{"compound": "orthorhombic Zr2TiGeO8", "space_group": "Pmmm, No. 47", "system": "F_O (next to 2 Ge and 1 Zr), 1 in every 24 substituted", "method": "PBE", "lattice constant a [Å]": 3.152, "lattice constant b [Å]": 6.612, "lattice constant c [Å]": 6.820, "mean distance from the doped site to its 3 nearest neighbours [Å]": 2.282, "change in volume per atom [%]": 1.407}
{"compound": "cubic BAs", "space_group": "F-43m", "method": "PBEsol", "lattice constant a [Å]": 4.775, "density [g/cm³]": 5.232, "mean distance to the nearest neighbour [Å]": 2.067, "mean distance from B to its 4 nearest neighbours [Å]": 2.067, "experimental value": "a = 4.777 Å, density = 5.22 g/cm³ (zincblende, 300 K)"}
{"compound": "monoclinic Cu3Al4", "space_group": "C2/m, No. 12", "method": "PBE", "lattice constant a [Å]": 8.727, "lattice constant b [Å]": 2.883, "lattice constant c [Å]": 7.928}
{"compound": "chromium sulfide bromide (CrSBr)", "system": "two-dimensional (2D) nanosheet", "method": "PBE", "lattice constant a [Å]": 3.547, "lattice constant b [Å]": 4.737, "mean distance to the nearest neighbour [Å]": 2.432, "height between the outermost atoms [Å]": 5.657, "mean distance from Cr to its 6 nearest neighbours [Å]": 2.442}